Calculated properties

Formula & Space group & Method & net spin moment [μ_B/atom] \\
\hline
rhombohedral Al$_{15}$CoMg$_{8}$O$_{32}$ & R$\bar{3}$m & r2SCAN meta-GGA & 0.00 \\